Relaxed structures from a DFT study of these cases:
- a Si vacancy with added 2 H near the interface of SiO2 on the polar faces of 4H-SiC
- a Si vacancy near the interface of SiO2 on the polar faces of 4H-SiC

They can include metastable forms and reference structures, such as a clean host or a free molecule. Learned potentials proposed many of the starting structures, and made any amorphous part.

A periodic cell (C91H10O63Si119, charge -1, net moment 1 μB), relaxed in r2SCAN:
283
Lattice="11.0972 0 0 -0.4268 11.089 0 -0.8096 0.6209 25.9901" pbc="T T T"
C 4.061 4.631 0.499
C 4.933 1.63 0.638
C 3.173 7.622 0.627
C 7.96 1.038 0.728
C 1.885 2.378 0.75
C 0.971 5.297 0.721
C 6.158 6.859 0.695
C 8.275 9.024 0.693
C 2.317 10.556 0.749
C 10.85 0.107 0.755
C 10.013 3.048 0.777
C 7.032 3.885 0.77
C 9.182 6.063 0.807
C 0.183 8.285 0.795
C 5.304 9.811 0.774
Si 3.625 2.893 1.228
Si 2.753 5.849 1.167
Si 6.595 2.171 1.343
Si 5.738 5.126 1.291
Si 7.853 7.318 1.347
Si 4.878 8.082 1.331
Si 1.895 8.814 1.339
Si 7.033 10.317 1.265
Si 1.459 0.657 1.373
Si 0.605 3.575 1.377
Si 8.736 4.313 1.385
Si -0.226 6.581 1.429
Si 9.982 9.495 1.371
Si 4.033 11.038 1.356
Si 9.632 1.361 1.488
C 2.748 5.838 3.118
C 6.592 2.146 3.227
C 3.617 2.893 3.154
C 5.726 5.106 3.188
C 7.873 7.314 3.227
C 4.876 8.067 3.211
C 1.902 8.801 3.224
C 7.032 10.307 3.183
C 4.032 11.031 3.233
C 1.466 0.663 3.251
C 9.6 1.383 3.321
C 0.616 3.603 3.253
C 8.733 4.351 3.255
C -0.224 6.567 3.28
C 9.997 9.516 3.25
Si 5.307 3.381 3.839
Si 2.338 4.12 3.817
Si 4.446 6.336 3.821
Si 1.494 7.067 3.848
Si 6.589 8.566 3.835
Si 6.168 0.423 3.858
Si 3.182 1.173 3.853
Si 0.208 1.89 3.916
Si 8.296 2.627 3.886
Si 10.443 4.839 3.888
Si 7.436 5.589 3.852
Si 9.579 7.799 3.886
Si 3.604 9.302 3.863
Si 0.615 10.021 3.877
Si 8.723 10.745 3.895
C 6.165 0.411 5.747
C 5.308 3.375 5.736
C 2.338 4.119 5.725
C 7.438 5.59 5.74
C 4.449 6.338 5.721
C 1.489 7.068 5.74
C 6.586 8.56 5.731
C 3.179 1.167 5.753
C 0.197 1.892 5.787
C 8.293 2.626 5.763
C 10.439 4.844 5.763
C 9.58 7.802 5.765
C 3.602 9.299 5.753
C 0.615 10.025 5.768
C 8.72 10.749 5.772
Si 1.476 0.663 6.405
Si 9.575 1.39 6.387
Si 6.581 2.132 6.377
Si 3.608 2.887 6.387
Si 0.636 3.623 6.382
Si 8.723 4.355 6.373
Si 5.724 5.106 6.362
Si 2.758 5.838 6.382
Si -0.22 6.573 6.374
Si 7.86 7.322 6.366
Si 4.879 8.062 6.374
Si 1.901 8.794 6.39
Si 10.005 9.526 6.403
Si 7.01 10.272 6.399
Si 4.032 11.02 6.392
C 8.726 4.352 8.243
C 5.72 5.108 8.238
C -0.218 6.578 8.244
C 7.856 7.328 8.236
C 1.472 0.665 8.291
C 9.573 1.387 8.254
C 6.575 2.124 8.254
C 3.607 2.881 8.281
C 0.639 3.623 8.256
C 2.752 5.835 8.271
C 4.878 8.059 8.26
C 1.897 8.794 8.272
C 10.003 9.53 8.283
C 7.008 10.276 8.285
C 4.028 11.017 8.282
Si 6.986 3.856 8.84
Si 9.156 6.109 8.832
Si 7.869 0.917 8.917
Si 4.876 1.647 8.943
Si 1.904 2.396 8.93
Si 10.034 3.101 8.856
Si 4.027 4.606 8.922
Si 1.047 5.343 8.918
Si 6.155 6.829 8.899
Si 3.177 7.561 8.921
Si 0.19 8.297 8.911
Si 8.287 9.04 8.917
Si 5.301 9.778 8.932
Si 2.325 10.517 8.922
Si -0.671 11.26 8.917
C 10.048 3.087 10.714
C 6.978 3.848 10.686
C 9.154 6.112 10.674
C 7.873 0.929 10.816
C 1.9 2.402 10.833
C 4.03 4.606 10.823
C 1.043 5.337 10.823
C 6.153 6.826 10.782
C 3.177 7.562 10.801
C 0.181 8.291 10.798
C 8.28 9.041 10.81
C 5.301 9.781 10.823
C 2.319 10.518 10.806
C -0.677 11.265 10.806
C 4.873 1.648 10.865
Si 8.725 4.35 11.11
Si 1.465 0.666 11.421
Si 5.764 5.096 11.397
Si -0.269 6.554 11.413
Si 7.856 7.293 11.415
Si 1.892 8.787 11.432
Si 9.998 9.532 11.417
Si 7.006 10.289 11.443
Si 9.579 1.418 11.466
Si 6.599 2.166 11.454
Si 3.595 2.898 11.506
Si 0.599 3.618 11.467
Si 2.759 5.847 11.467
Si 4.892 8.054 11.512
Si 4.019 10.991 11.488
C 8.745 4.298 12.832
C 1.467 0.667 13.277
C 5.808 5.075 13.271
C -0.284 6.523 13.315
C 8.012 7.123 13.255
C 4.827 8.024 13.341
C 1.861 8.796 13.306
C 10 9.55 13.286
C 7.025 10.395 13.308
C 9.584 1.435 13.449
C 6.605 2.192 13.382
C 0.56 3.614 13.421
C 2.776 5.838 13.367
C 4.013 10.98 13.402
C 3.573 2.912 13.466
H 6.726 9.388 13.626
Si 7.627 5.397 13.809
Si 8.352 2.853 13.893
Si 10.189 4.781 13.861
Si 4.574 6.343 13.909
Si 1.429 7.064 13.904
Si 9.585 7.811 13.881
Si 0.608 10.031 13.898
Si 6.15 0.457 13.965
Si 3.159 1.134 13.966
Si 0.22 1.866 14.003
Si 5.335 3.422 13.96
Si 2.243 4.192 14.047
Si 3.589 9.179 14.012
Si 8.715 10.763 13.955
C 8.712 4.374 15.156
H 1.266 7.134 15.353
H 6.597 8.195 15.359
O 9.565 7.94 15.511
O 0.656 10.208 15.55
O 6.052 0.466 15.588
O 2.954 1.021 15.602
O 5.504 3.623 15.596
O 4.802 6.172 15.554
O 8.692 10.475 15.584
O 0.426 1.655 15.67
O 2.001 4.473 15.675
O 3.337 8.946 15.652
Si 1.531 0.539 16.229
H 8.688 4.417 16.242
O 7.04 8.43 16.184
Si 8.565 8.989 16.246
Si 5.193 4.921 16.512
Si 6.22 0.799 17.141
H 10.406 1.757 17.083
Si 2.417 5.139 17.099
O 2.474 6.753 17.112
Si 3.112 8.253 17.107
O 7.448 1.837 17.318
O 3.896 4.571 17.422
O 6.291 5.269 17.649
O 4.885 1.519 17.739
O 4.573 8.203 17.794
O 8.987 9.015 17.797
O 1.228 11.501 17.834
O 10.019 1.548 17.947
O 6.082 10.485 17.902
O 2.112 9.102 18.072
O 1.515 4.592 18.334
Si 8.615 2.179 18.381
O 8.748 3.798 18.535
Si 5.632 9.097 18.611
O 8.992 6.507 18.719
Si 1.504 10.322 18.94
Si 8.476 8.03 18.969
O 6.865 8.146 19.041
Si 4.565 2.242 19.155
Si 5.891 5.063 19.242
O 2.998 2.607 19.31
O 5.481 3.517 19.457
Si 8.715 5.106 19.491
Si 1.889 3.719 19.657
H 4.852 5.981 19.701
O 0.104 10.023 19.687
O 8.176 1.471 19.775
O 4.901 9.552 19.979
O 7.235 5.264 20.129
O 0.529 3.021 20.201
O 2.543 10.673 20.158
O 5.001 1.169 20.278
O 9.098 8.57 20.353
Si 4.098 10.764 20.649
O 9.798 4.891 20.669
Si -0.971 9.708 20.849
O 2.437 4.671 20.884
Si 8.683 1.181 21.274
Si -0.514 3.622 21.299
O 9.273 11.005 21.316
O 9.531 2.49 21.736
O 1.055 6.719 21.761
O -0.196 9.066 22.125
O 7.366 0.943 22.212
Si 1.654 5.266 22.177
O 4.537 10.676 22.212
O 0.415 4.235 22.504
Si 0.201 7.653 22.772
Si 5.634 11.53 23.058
O 9.967 6.811 23.205
O 2.537 5.524 23.51
O 5.227 1.574 23.827
O 8.835 4.462 24.093
O 1.145 7.902 24.07
O 4.103 3.7 24.218
O 9.768 2.033 24.315
O 5.085 5.987 24.309
O 3.939 8.18 24.268
O 6.677 8.247 24.275
O 2.385 10.109 24.328
O 8.712 10.374 24.329
O 6.166 10.657 24.299
O 0.001 11.242 24.328
O 2.627 1.577 24.358
Si 9.591 5.88 24.466
Si 3.681 5.177 24.606
Si 4.078 2.202 24.745
Si 5.324 7.511 24.819
Si 2.446 8.557 24.772
Si 7.317 9.671 24.831
Si 1.501 11.315 24.898
Si 9.634 11.626 24.883
Si 8.799 3.124 25.04
O 7.446 2.142 25.318
O -0.095 5.659 25.281
O 8.546 6.762 25.348
H 0.993 3.01 25.645
H 6.253 4.494 25.666
H -0.647 8.859 25.69
H 4.462 10.442 25.672

A periodic cell (C91H10O63Si119, charge -1, net moment 1 μB), relaxed in r2SCAN:
283
Lattice="11.0972 0 0 -0.4268 11.089 0 -0.8096 0.6209 25.9901" pbc="T T T"
C 4.06 4.63 0.499
C 4.932 1.628 0.637
C 3.17 7.621 0.625
C 7.958 1.037 0.728
C 0.969 5.296 0.721
C 6.156 6.858 0.695
C 8.273 9.023 0.694
C 10.848 0.106 0.756
C 1.883 2.377 0.751
C 10.011 3.047 0.778
C 7.03 3.885 0.771
C 9.181 6.062 0.808
C 0.181 8.284 0.796
C 5.302 9.81 0.775
C 2.316 10.555 0.75
Si 3.624 2.892 1.226
Si 2.752 5.848 1.165
Si 6.593 2.17 1.342
Si 5.736 5.125 1.29
Si 7.851 7.317 1.346
Si 4.876 8.08 1.329
Si 1.893 8.813 1.338
Si 7.031 10.316 1.264
Si 1.457 0.656 1.372
Si 0.603 3.574 1.377
Si 8.735 4.312 1.385
Si -0.228 6.58 1.429
Si 9.98 9.494 1.37
Si 4.032 11.037 1.355
Si 9.631 1.36 1.487
C 2.747 5.837 3.119
C 6.591 2.146 3.228
C 3.617 2.892 3.154
C 5.725 5.106 3.189
C 7.872 7.314 3.228
C 4.875 8.067 3.211
C 1.901 8.8 3.225
C 7.031 10.307 3.184
C 4.032 11.03 3.233
C 1.465 0.663 3.252
C 9.598 1.382 3.322
C 0.615 3.603 3.254
C 8.732 4.351 3.256
C -0.225 6.566 3.281
C 9.996 9.515 3.251
Si 5.306 3.381 3.839
Si 2.337 4.119 3.817
Si 4.445 6.336 3.821
Si 1.493 7.066 3.848
Si 6.588 8.566 3.834
Si 6.167 0.423 3.857
Si 3.181 1.173 3.852
Si 0.207 1.89 3.915
Si 8.295 2.627 3.886
Si 10.442 4.838 3.888
Si 7.435 5.589 3.852
Si 9.578 7.799 3.885
Si 3.603 9.301 3.862
Si 0.615 10.021 3.876
Si 8.722 10.745 3.894
C 6.165 0.412 5.748
C 5.308 3.376 5.737
C 2.339 4.119 5.726
C 7.438 5.59 5.741
C 4.449 6.338 5.723
C 1.489 7.068 5.742
C 6.586 8.56 5.732
C 3.179 1.167 5.753
C 0.197 1.892 5.787
C 8.293 2.626 5.764
C 10.439 4.844 5.764
C 9.58 7.802 5.766
C 3.602 9.299 5.754
C 0.616 10.024 5.768
C 8.72 10.749 5.772
Si 1.476 0.663 6.404
Si 9.575 1.39 6.386
Si 6.581 2.133 6.377
Si 3.608 2.888 6.387
Si 0.636 3.623 6.381
Si 8.724 4.355 6.374
Si 5.725 5.107 6.363
Si 2.758 5.838 6.381
Si -0.221 6.573 6.373
Si 7.86 7.322 6.367
Si 4.88 8.062 6.373
Si 1.901 8.793 6.389
Si 10.005 9.526 6.401
Si 7.011 10.272 6.397
Si 4.032 11.021 6.391
C 8.727 4.353 8.246
C 5.722 5.11 8.242
C -0.218 6.577 8.245
C 7.857 7.328 8.239
C 1.473 0.666 8.29
C 9.574 1.387 8.252
C 6.575 2.126 8.255
C 3.609 2.882 8.283
C 0.64 3.623 8.255
C 2.753 5.836 8.274
C 4.88 8.06 8.264
C 1.898 8.794 8.274
C 10.003 9.531 8.282
C 7.009 10.277 8.284
C 4.028 11.018 8.283
Si 6.988 3.857 8.845
Si 9.157 6.109 8.838
Si 7.87 0.918 8.915
Si 4.878 1.649 8.945
Si 1.905 2.397 8.93
Si 10.035 3.101 8.856
Si 4.03 4.606 8.923
Si 1.047 5.342 8.916
Si 6.159 6.83 8.9
Si 3.177 7.561 8.917
Si 0.189 8.296 8.909
Si 8.289 9.041 8.916
Si 5.302 9.782 8.926
Si 2.325 10.518 8.921
Si -0.671 11.261 8.916
C 10.049 3.087 10.712
C 6.979 3.85 10.691
C 9.156 6.112 10.682
C 7.875 0.93 10.814
C 1.904 2.404 10.832
C 4.035 4.607 10.826
C 1.045 5.336 10.82
C 6.157 6.832 10.792
C 3.174 7.563 10.81
C 0.179 8.29 10.794
C 8.284 9.038 10.808
C 5.299 9.784 10.824
C 2.319 10.519 10.806
C -0.675 11.266 10.803
C 4.875 1.648 10.869
Si 8.73 4.347 11.117
Si 1.464 0.669 11.421
Si 5.768 5.097 11.407
Si -0.264 6.554 11.418
Si 7.875 7.291 11.42
Si 1.88 8.793 11.428
Si 9.999 9.536 11.42
Si 7.01 10.279 11.444
Si 9.582 1.418 11.471
Si 6.601 2.165 11.461
Si 3.597 2.899 11.509
Si 0.6 3.616 11.467
Si 2.757 5.84 11.462
Si 4.878 8.061 11.465
Si 4.015 10.995 11.492
C 8.747 4.304 12.838
C 1.468 0.671 13.275
C 5.817 5.09 13.284
C -0.273 6.518 13.315
C 7.985 7.172 13.288
C 1.839 8.794 13.298
C 9.999 9.545 13.278
C 7.051 10.505 13.275
C 9.591 1.44 13.44
C 6.607 2.194 13.384
C 0.569 3.616 13.417
C 2.779 5.847 13.361
C 4.783 8.046 13.354
C 4 10.978 13.411
C 3.579 2.92 13.468
Si 7.655 5.402 13.823
H 7.274 7.816 13.808
H 5.709 8.42 13.807
Si 8.361 2.853 13.896
Si 10.199 4.778 13.864
Si 4.545 6.306 13.936
Si 1.42 7.061 13.907
Si 9.608 7.801 13.903
Si 0.589 10.038 13.901
Si 6.137 0.449 13.991
Si 3.153 1.146 13.972
Si 0.222 1.868 14.004
Si 5.343 3.426 13.972
Si 3.504 9.216 14.037
Si 8.732 10.757 13.988
Si 2.245 4.193 14.05
C 8.729 4.371 15.162
H 1.278 7.134 15.355
O 9.57 7.964 15.51
O 0.677 10.214 15.543
O 6.011 0.515 15.597
O 2.953 1.038 15.605
O 5.509 3.633 15.603
O 4.754 6.157 15.564
O 8.763 10.521 15.596
O 0.428 1.66 15.666
O 2.001 4.479 15.671
O 3.298 8.949 15.656
O 6.979 8.538 15.931
Si 1.53 0.544 16.234
H 8.71 4.416 16.248
Si 8.445 8.989 16.202
Si 5.186 4.923 16.531
H 10.383 1.72 17.076
Si 2.41 5.134 17.108
O 2.456 6.748 17.118
Si 3.095 8.248 17.118
Si 6.223 0.816 17.15
O 7.46 1.847 17.31
O 3.886 4.564 17.431
O 6.282 5.268 17.662
O 8.985 9.02 17.75
O 4.897 1.552 17.752
O 4.558 8.199 17.781
O 1.236 11.505 17.835
O 6.077 10.504 17.898
O 10.029 1.56 17.963
O 2.09 9.095 18.071
O 1.507 4.577 18.336
Si 8.619 2.187 18.383
O 8.748 3.805 18.535
Si 5.65 9.088 18.561
O 9.007 6.506 18.704
Si 8.484 8.039 18.91
Si 1.504 10.324 18.943
O 6.868 8.123 18.996
Si 4.572 2.251 19.176
O 3 2.603 19.33
Si 5.896 5.077 19.262
O 5.472 3.535 19.494
Si 8.723 5.119 19.486
Si 1.886 3.711 19.664
H 4.86 6 19.716
O 0.107 10.043 19.697
O 8.167 1.487 19.777
O 4.927 9.543 19.946
O 7.247 5.275 20.135
O 2.563 10.662 20.146
O 0.529 3.012 20.213
O 5.012 1.164 20.284
O 9.091 8.576 20.313
Si 4.123 10.746 20.627
O 9.805 4.893 20.666
Si -0.988 9.707 20.831
O 2.43 4.674 20.886
Si 8.677 1.184 21.271
Si -0.518 3.622 21.302
O 9.259 11.003 21.312
O 9.527 2.49 21.742
O 1.053 6.722 21.764
O -0.22 9.062 22.114
O 7.364 0.947 22.216
Si 1.647 5.267 22.178
O 4.554 10.65 22.196
O 0.409 4.238 22.51
Si 0.191 7.658 22.765
Si 5.631 11.52 23.048
O 9.963 6.809 23.206
O 2.533 5.522 23.513
O 5.212 1.557 23.817
O 8.83 4.462 24.096
O 1.136 7.914 24.065
O 4.108 3.698 24.219
O 9.766 2.032 24.319
O 5.084 5.986 24.311
O 3.934 8.177 24.268
O 6.675 8.245 24.277
O 2.39 10.114 24.332
O 8.71 10.372 24.331
O 6.164 10.657 24.3
O -0.001 11.237 24.33
O 2.617 1.583 24.363
Si 9.59 5.879 24.465
Si 3.68 5.175 24.604
Si 4.076 2.199 24.74
Si 5.321 7.51 24.817
Si 2.441 8.558 24.767
Si 7.314 9.671 24.83
Si 1.499 11.316 24.898
Si 9.632 11.624 24.882
Si 8.795 3.122 25.04
O 7.44 2.143 25.319
O -0.096 5.659 25.282
O 8.546 6.762 25.35
H 0.991 3.009 25.646
H 6.252 4.494 25.667
H -0.648 8.858 25.691
H 4.461 10.442 25.672

A periodic cell (C91H10O63Si119, charge -1, net moment 1 μB), relaxed in r2SCAN:
283
Lattice="11.0972 0 0 -0.4268 11.089 0 -0.8096 0.6209 25.9901" pbc="T T T"
C 4.06 4.63 0.499
C 4.932 1.627 0.635
C 3.171 7.622 0.626
C 7.958 1.038 0.728
C 1.883 2.377 0.75
C 0.969 5.297 0.72
C 6.156 6.859 0.696
C 8.273 9.024 0.694
C 2.315 10.556 0.749
C 10.848 0.107 0.756
C 10.01 3.047 0.777
C 7.03 3.885 0.772
C 9.181 6.062 0.808
C 0.18 8.285 0.795
C 5.302 9.811 0.774
Si 3.625 2.892 1.224
Si 2.752 5.848 1.163
Si 6.593 2.17 1.342
Si 5.736 5.125 1.289
Si 7.851 7.318 1.346
Si 4.876 8.081 1.329
Si 1.893 8.814 1.337
Si 7.03 10.317 1.263
Si 1.456 0.656 1.371
Si 0.602 3.574 1.375
Si 8.734 4.313 1.384
Si -0.228 6.581 1.428
Si 9.979 9.495 1.37
Si 4.031 11.038 1.353
Si 9.63 1.361 1.487
C 2.746 5.838 3.118
C 6.589 2.146 3.228
C 3.616 2.892 3.153
C 5.724 5.107 3.189
C 7.871 7.315 3.228
C 4.874 8.068 3.211
C 1.9 8.801 3.225
C 7.029 10.307 3.184
C 4.03 11.031 3.233
C 1.463 0.664 3.251
C 9.597 1.383 3.321
C 0.614 3.603 3.253
C 8.731 4.351 3.256
C -0.226 6.567 3.281
C 9.995 9.516 3.251
Si 5.304 3.382 3.838
Si 2.336 4.119 3.815
Si 4.444 6.336 3.819
Si 1.491 7.067 3.846
Si 6.587 8.567 3.834
Si 6.166 0.424 3.857
Si 3.18 1.173 3.851
Si 0.205 1.89 3.915
Si 8.293 2.627 3.886
Si 10.441 4.839 3.887
Si 7.434 5.59 3.851
Si 9.577 7.8 3.885
Si 3.601 9.302 3.86
Si 0.612 10.022 3.875
Si 8.721 10.746 3.894
C 6.163 0.412 5.748
C 5.306 3.376 5.737
C 2.336 4.119 5.725
C 7.436 5.591 5.741
C 4.447 6.338 5.721
C 1.486 7.068 5.74
C 6.584 8.561 5.731
C 3.176 1.168 5.753
C 0.194 1.892 5.788
C 8.29 2.627 5.764
C 10.437 4.845 5.764
C 9.578 7.803 5.765
C 3.6 9.299 5.753
C 0.612 10.026 5.767
C 8.717 10.75 5.773
Si 1.473 0.664 6.404
Si 9.572 1.39 6.387
Si 6.579 2.133 6.378
Si 3.606 2.888 6.385
Si 0.633 3.623 6.381
Si 8.722 4.356 6.374
Si 5.723 5.106 6.36
Si 2.755 5.837 6.378
Si -0.223 6.574 6.373
Si 7.859 7.323 6.366
Si 4.877 8.063 6.37
Si 1.897 8.795 6.386
Si 10.001 9.527 6.402
Si 7.009 10.273 6.397
Si 4.029 11.022 6.389
C 8.725 4.354 8.246
C 5.718 5.109 8.239
C -0.222 6.578 8.246
C 7.854 7.329 8.238
C 1.469 0.667 8.29
C 9.569 1.387 8.255
C 6.574 2.125 8.258
C 3.605 2.883 8.282
C 0.637 3.624 8.255
C 2.748 5.834 8.27
C 4.876 8.061 8.26
C 1.892 8.796 8.27
C 9.999 9.531 8.284
C 7.006 10.277 8.285
C 4.025 11.019 8.282
Si 6.986 3.857 8.842
Si 9.154 6.11 8.838
Si 7.867 0.916 8.923
Si 4.874 1.65 8.944
Si 1.901 2.397 8.93
Si 10.032 3.101 8.857
Si 4.026 4.606 8.921
Si 1.042 5.342 8.916
Si 6.156 6.829 8.892
Si 3.17 7.561 8.906
Si 0.185 8.298 8.91
Si 8.284 9.042 8.92
Si 5.299 9.784 8.924
Si 2.322 10.52 8.92
Si -0.674 11.261 8.918
C 10.046 3.086 10.713
C 6.977 3.852 10.689
C 9.151 6.115 10.683
C 7.869 0.923 10.825
C 1.9 2.405 10.832
C 4.03 4.608 10.824
C 1.039 5.337 10.822
C 6.153 6.83 10.783
C 3.16 7.561 10.793
C 0.176 8.292 10.796
C 8.276 9.04 10.815
C 5.296 9.786 10.821
C 2.316 10.521 10.805
C -0.679 11.267 10.805
C 4.872 1.65 10.867
Si 8.728 4.348 11.116
Si 1.46 0.67 11.422
Si 5.764 5.096 11.402
Si -0.27 6.558 11.421
Si 7.866 7.29 11.42
Si 4.873 8.058 11.435
Si 1.878 8.796 11.428
Si 9.994 9.536 11.423
Si 9.578 1.417 11.473
Si 6.599 2.168 11.458
Si 3.593 2.9 11.508
Si 0.596 3.616 11.468
Si 2.752 5.842 11.461
Si 7.003 10.283 11.463
Si 4.011 10.996 11.49
C 8.75 4.302 12.836
C 1.464 0.673 13.275
C 5.818 5.085 13.279
C -0.287 6.527 13.318
C 7.955 7.165 13.295
C 4.678 8 13.285
C 1.846 8.801 13.3
C 9.99 9.549 13.283
C 7.006 10.4 13.328
C 9.584 1.435 13.446
C 6.607 2.204 13.377
C 0.565 3.617 13.42
C 2.773 5.849 13.361
C 4.008 10.991 13.408
C 3.577 2.921 13.467
Si 7.653 5.391 13.821
H 7.175 7.748 13.794
H 6.721 9.447 13.789
Si 8.361 2.854 13.894
Si 10.196 4.78 13.867
Si 4.559 6.295 13.939
Si 1.415 7.068 13.91
Si 9.585 7.808 13.911
Si 0.585 10.041 13.903
Si 6.149 0.478 13.978
Si 3.151 1.149 13.972
Si 0.216 1.867 14.006
Si 5.342 3.426 13.969
Si 3.528 9.235 14.046
Si 8.713 10.764 13.989
Si 2.243 4.192 14.053
C 8.725 4.368 15.162
H 1.274 7.139 15.358
O 9.559 7.962 15.516
O 0.674 10.214 15.546
O 6.021 0.536 15.586
O 2.952 1.036 15.604
O 5.513 3.635 15.599
O 4.769 6.16 15.564
O 8.733 10.503 15.596
O 0.427 1.659 15.668
O 2.006 4.479 15.674
O 3.318 8.957 15.659
O 6.981 8.499 16.068
Si 1.53 0.543 16.236
H 8.702 4.413 16.247
Si 8.449 8.979 16.243
Si 5.197 4.925 16.532
Si 6.232 0.831 17.142
H 10.391 1.722 17.08
Si 2.418 5.138 17.108
O 2.469 6.752 17.11
Si 3.114 8.25 17.12
O 7.467 1.864 17.308
O 3.895 4.568 17.429
O 4.906 1.564 17.748
O 6.295 5.262 17.661
O 4.576 8.192 17.78
O 9.04 9.03 17.774
O 1.242 11.504 17.836
O 6.091 10.519 17.884
O 10.032 1.552 17.962
O 2.105 9.096 18.068
O 1.517 4.583 18.337
Si 8.627 2.19 18.383
O 8.768 3.807 18.537
Si 5.685 9.088 18.532
O 9.026 6.507 18.706
Si 8.513 8.043 18.921
Si 1.519 10.323 18.944
O 6.899 8.139 19.011
Si 4.582 2.255 19.176
O 3.009 2.607 19.329
Si 5.909 5.08 19.262
O 5.476 3.542 19.499
Si 8.738 5.12 19.487
Si 1.896 3.714 19.664
H 4.878 6.012 19.712
O 0.127 10.044 19.707
O 8.173 1.488 19.776
O 4.951 9.551 19.918
O 7.261 5.275 20.133
O 2.583 10.661 20.14
O 0.538 3.014 20.211
O 5.026 1.167 20.28
O 9.12 8.562 20.331
Si 4.146 10.742 20.611
O 9.815 4.894 20.671
Si -0.97 9.707 20.839
O 2.437 4.677 20.886
Si 8.685 1.183 21.269
Si -0.508 3.62 21.302
O 9.268 11.002 21.309
O 9.538 2.488 21.74
O 1.056 6.722 21.767
O -0.204 9.07 22.128
O 7.374 0.948 22.218
Si 1.653 5.267 22.179
O 4.574 10.64 22.182
O 0.418 4.234 22.511
Si 0.196 7.658 22.769
Si 5.637 11.517 23.042
O 9.965 6.812 23.207
O 2.538 5.521 23.514
O 5.208 1.551 23.807
O 8.829 4.463 24.095
O 1.14 7.907 24.072
O 4.117 3.697 24.22
O 9.763 2.033 24.319
O 5.087 5.987 24.312
O 3.936 8.178 24.269
O 6.677 8.246 24.277
O 2.388 10.113 24.33
O 8.713 10.371 24.332
O 6.167 10.659 24.3
O -0.001 11.241 24.329
O 2.618 1.584 24.363
Si 9.59 5.88 24.464
Si 3.684 5.174 24.603
Si 4.079 2.196 24.736
Si 5.322 7.511 24.817
Si 2.443 8.559 24.768
Si 7.315 9.672 24.829
Si 1.499 11.317 24.896
Si 9.631 11.625 24.881
Si 8.793 3.124 25.039
O 7.436 2.147 25.319
O -0.097 5.657 25.282
O 8.546 6.763 25.35
H 0.99 3.009 25.645
H 6.252 4.494 25.668
H -0.649 8.859 25.69
H 4.462 10.442 25.671
